Computed values

monoclinic TaSnSe₄ (P2/m, no. 10), Bi at the Sn position, sublattice concentration 1/4 | r2SCAN+rVV10 | density of electronic states g(E) within roughly 0.4 eV on either side of the Fermi level: 0.292 states/eV per atom
trigonal ordered W₀.₇₅Mo₀.₂₅S₀.₇₅Se₁.₂₅ (P3m1, no. 156), Bi at the Se position (site 4 of 5), sublattice concentration 1/15 | PBE+D3(BJ) | lattice parameter a: 3.225 angstrom | lattice parameter c: 25.46 angstrom | average nearest-neighbor distance at the 3-coordinate dopant site: 2.883 angstrom | relative change in volume per atom: 1.270 %